Simulation summary

Formula	Symmetry	System	Method	Calculated energy band gap [eV]
FeIr6Al	P4/mmm	↑↑↓	PBEsol	0.0
P4S9	P2_1/c	uniaxial strain ∥ [100]: -1%	rVV10	2.2
Na2LiCa6N3Se3	C2/m	-	LDA	0.7
Zr2ZnAl	Pmmm	-	GAM	0.0